Simulation summary

Formula; Space group; Theory; Mean distance from In to its 8 nearest neighbours [Å]
LaRh2ZnIn2; Cccm, No. 66; DFT-r2SCAN; 2.793